Formula	Case	Method	Remark	Minimum bond length from adsorbed-species silicon to surface rhodium [Å]	Minimum Si(ads)-Si(surf) bond distance [Å]	Minimum bond length from adsorbed-species hydrogen to surface rhodium [Å]	C–H bond length in the adsorbate [Å]	C–Si bond length in the adsorbate [Å]	Maximum Si-H bond length within the adsorbate [Å]
SiH₂CH₃ adsorbed on Si-terminated RhSi(011) (MnP type, axes b < a < c) carrying 10.1 preadsorbed F per nm²	1.58 nm² cell	rev-vdW-DF2	the surface itself rearranges; the layer rearranges into a lower form than its reference; an adsorbed state may be short-lived; the layer has a lower arrangement that the search missed; may include a further rebuilding of the surface	2.42	2.90	1.70	1.10	1.86	1.69